r2SCAN+rVV10 run on bare Mo(110), full inhibitor layer of benzenethiol (bound by PhSH → C6H5* + S* + ½ H2), 1.54 nm² cell, 2.0 molecules per nm² (remark: this method missed its lab check on layers' densities and losses; the first product reacted further; this form may be reached only by further steps) finished: mean reaction energy, ΔE_rxn, per molecule = -5.46 eV, adsorption reaction energy of the weakest-bound molecule in the layer (negative = exothermic) = -4.95 eV
ωB97M-V//r2SCAN+rVV10 run on a-Si3N4 with 4.3 NH2/nm² and 4.3 NH/nm², full inhibitor layer of pinacolborane (bound by HBpin + H* → BC6H12O2* + H2), grafting density 1.7 molecules/nm², 1.16 nm² simulation cell (remark: r2SCAN+rVV10 missed its lab check on layers' densities and losses; one patch of a glass that a learned potential made; the slab has a lower form) finished: mean reaction energy, ΔE_rxn, per molecule = -1.28 eV, adsorption reaction energy of the weakest-bound molecule in the layer (negative = exothermic) = -1.32 eV
RPBE//r2SCAN+rVV10 run on clean Cu(111), full inhibitor layer of 3-hexyne (bound by hexyne → C6H9* + ½ H2), grafting density 2.7 molecules/nm², 1.48 nm² simulation cell (remark: r2SCAN+rVV10 missed its lab check on layers' densities and losses) finished: mean reaction energy, ΔE_rxn, per molecule = 1.28 eV, adsorption reaction energy of the weakest-bound molecule in the layer (negative = exothermic) = 1.92 eV
HSE06-D3(BJ)//r2SCAN+rVV10 run on 2×1 reconstruction of Si(100) with one NH2 and one H coadsorbed on each dimer and NH2 at the same end of every dimer in a row, full inhibitor layer of aniline (bound by aniline → C6H6N* + H*, opening a bond of the surface), grafting density 2.5 molecules/nm², 1.18 nm² simulation cell (remark: r2SCAN+rVV10 missed its lab check on layers' densities and losses; this layer may not form) finished: mean reaction energy, ΔE_rxn, per molecule = -0.77 eV, adsorption reaction energy of the weakest-bound molecule in the layer (negative = exothermic) = -0.82 eV
ωB97M-V//r2SCAN+rVV10 run on amorphous Al2O3 with 7.2 OH per nm², full inhibitor layer of CF3C2H4SH (bound by CF3C2H4SH + OH* → C3H4SF3* + H2O), 1.11 nm² cell, 2.7 molecules per nm² (remark: r2SCAN+rVV10 missed its lab check on layers' densities and losses; one patch of a glass that a learned potential made; the full layer is unfavourable at 200 °C and 100 Pa; the slab has a lower form) finished: mean reaction energy, ΔE_rxn, per molecule = -0.04 eV, adsorption reaction energy of the weakest-bound molecule in the layer (negative = exothermic) = 0.17 eV
optB88-vdW//r2SCAN+rVV10 run on amorphous HfO2 with 6.7×10¹⁴ OH/cm², full inhibitor layer of butanethiol (bound by BuSH + OH* → C4H9S* + H2O), grafting density 3.3 molecules/nm², 1.19 nm² simulation cell (remark: r2SCAN+rVV10 missed its lab check on layers' densities and losses; one patch of a glass that a learned potential made) finished: mean reaction energy, ΔE_rxn, per molecule = -0.24 eV, adsorption reaction energy of the weakest-bound molecule in the layer (negative = exothermic) = -0.23 eV
r2SCAN+rVV10 run on amorphous WO3 with 4.1 OH per nm² (a model of tungsten's native oxide), full inhibitor layer of bis(dimethylamino)dimethylsilane (bound by SiMe2(NMe2)2 + 2 H* → SiC4H13N* + C2H7N), 1.46 nm² cell, 2.0 molecules per nm² (remark: this method missed its lab check on layers' densities and losses; one patch of a glass that a learned potential made; the first product reacted further) finished: mean reaction energy, ΔE_rxn, per molecule = -1.34 eV, adsorption reaction energy of the weakest-bound molecule in the layer (negative = exothermic) = -0.80 eV
r2SCAN+rVV10 run on amorphous TiO2 with 4.1×10¹⁴ OH/cm², full inhibitor layer of trimethoxy(propyl)silane (bound by Si(nPr)(OMe)3 + H* → SiC5H13O2* + CH4O), grafting density 2.0 molecules/nm², 1.46 nm² simulation cell (remark: this method missed its lab check on layers' densities and losses; one patch of a glass that a learned potential made; sensitive to the site) finished: mean reaction energy, ΔE_rxn, per molecule = -0.93 eV, adsorption reaction energy of the weakest-bound molecule in the layer (negative = exothermic) = -0.71 eV
optB88-vdW//r2SCAN+rVV10 run on hydroxylated hexagonal La2O3(0001) slab with a surface OH concentration of 10.0 nm⁻², full inhibitor layer of butanethiol (bound by BuSH + OH* → C4H9S* + H2O), grafting density 5.8 molecules/nm², 1.20 nm² simulation cell (remark: r2SCAN+rVV10 missed its lab check on layers' densities and losses; the slab has a lower form) finished: mean reaction energy, ΔE_rxn, per molecule = -0.17 eV, adsorption reaction energy of the weakest-bound molecule in the layer (negative = exothermic) = -0.08 eV
rev-vdW-DF2//r2SCAN+rVV10 run on amorphous SiO2 with 4.1×10¹⁴ OH/cm², full inhibitor layer of ethanol (bound by EtOH + OH* → C2H5O* + H2O), grafting density 3.4 molecules/nm², 1.45 nm² simulation cell (remark: r2SCAN+rVV10 missed its lab check on layers' densities and losses; one patch of a glass that a learned potential made; the slab has a lower form; this layer may not form) finished: mean reaction energy, ΔE_rxn, per molecule = -0.10 eV, adsorption reaction energy of the weakest-bound molecule in the layer (negative = exothermic) = 0.00 eV
rev-vdW-DF2//r2SCAN+rVV10 run on clean W(110), full inhibitor layer of chlorotrimethylsilane (bound by SiMe3Cl → SiC3H9* + Cl*), grafting density 2.0 molecules/nm², 1.48 nm² simulation cell (remark: r2SCAN+rVV10 missed its lab check on layers' densities and losses; its electronic state is in doubt) finished: mean reaction energy, ΔE_rxn, per molecule = -2.09 eV, adsorption reaction energy of the weakest-bound molecule in the layer (negative = exothermic) = -2.08 eV
r2SCAN+rVV10 run on clean TiN (100) facet, full inhibitor layer of butylphosphonic acid (bound by BuPO3H2 → PC4H10O3* + ½ H2), grafting density 5.6 molecules/nm², 1.78 nm² simulation cell (remark: this method missed its lab check on layers' densities and losses; its electronic state is in doubt) finished: mean reaction energy, ΔE_rxn, per molecule = -3.55 eV, adsorption reaction energy of the weakest-bound molecule in the layer (negative = exothermic) = -3.58 eV
rev-vdW-DF2//r2SCAN+rVV10 run on bare Pt(111), full inhibitor layer of butanal (bound by butanal → C4H7O* + ½ H2), 1.67 nm² cell, 5.4 molecules per nm² (remark: r2SCAN+rVV10 missed its lab check on layers' densities and losses) finished: mean reaction energy, ΔE_rxn, per molecule = -1.04 eV, adsorption reaction energy of the weakest-bound molecule in the layer (negative = exothermic) = -0.66 eV
optB88-vdW//r2SCAN+rVV10 run on clean Ru(0001), full inhibitor layer of butylphosphonic acid (bound by BuPO3H2 → PC4H10O3* + ½ H2), grafting density 5.7 molecules/nm², 1.57 nm² simulation cell (remark: r2SCAN+rVV10 missed its lab check on layers' densities and losses) finished: mean reaction energy, ΔE_rxn, per molecule = -2.17 eV, adsorption reaction energy of the weakest-bound molecule in the layer (negative = exothermic) = -2.76 eV
RPBE//r2SCAN+rVV10 run on clean Co(0001), full inhibitor layer of butanethiol (bound by BuSH → C4H9S* + ½ H2), grafting density 6.1 molecules/nm², 1.47 nm² simulation cell (remark: r2SCAN+rVV10 missed its lab check on layers' densities and losses) finished: mean reaction energy, ΔE_rxn, per molecule = -0.39 eV, adsorption reaction energy of the weakest-bound molecule in the layer (negative = exothermic) = 0.24 eV
r2SCAN+rVV10 run on wurtzite-type CoO(0001) surface with a bridging OH coverage of 5.7 nm⁻² (model of the native oxide of Co), full inhibitor layer of pyridine (bound by pyridine → pyridine*), grafting density 2.8 molecules/nm², 1.40 nm² simulation cell (remark: this method missed its lab check on layers' densities and losses; this layer may not form) finished: mean reaction energy, ΔE_rxn, per molecule = -1.19 eV